Crystal & Case & Method & Remark & Result \\
\hline
the aqueous reaction H2F2O2Si2 (SMILES F[Si]1(F)O[SiH2]O1) + H3PO4 → SiF2(OSiH2OH)(OP(O)(OH)2) & undissociated molecules at 1 mol/L in pure water, no explicit solvent & ωB97M-V/SMD//B3LYP-D4 & checked against only a few measurements & reaction free energy at 25 °C -92.2 kJ mol⁻¹; E_el(products) − E_el(reactants) -142.3 kJ mol⁻¹ \\
aqueous reaction HOOCCOOH + Ge(OH)3(OSiH3) → Ge(OH)3(OC(O)(C(O)(OH))) + SiH3(OH) & in pure water, 1 M undissociated molecules, continuum solvation only & PBE0-D3(BJ)/SMD//B3LYP-D4 & checked against only a few measurements & reaction free energy at 25 °C 12.7 kJ mol⁻¹ \\
aq. reaction producing H₂O + Si(OH)₃(OPH₂) from H₂O₂ + Si(OH)₃(PH₂) & in pure water, 1 M undissociated molecules, continuum solvation only & ωB97M-V/C-PCM//B3LYP-D4 & checked against only a few measurements & reaction free energy at 25 °C -409.7 kJ mol⁻¹ \\
the aqueous reaction C2H8O2Si2 (SMILES C[Si]1(C)O[SiH2]O1) + H2O → Si(OH)(CH3)2(OSiH2OH) & undissociated molecules at 1 mol/L in pure water, no explicit solvent & ωB97M-V/C-PCM//B3LYP-D4 & checked against only a few measurements & reaction free energy at 25 °C -83.6 kJ mol⁻¹ \\